{"formula": "HfTa3Si4", "sg": "Pm", "xc": "DFT (PBE)", "mean Ta-site bond distance (CN = 7) [angstrom]": 2.672}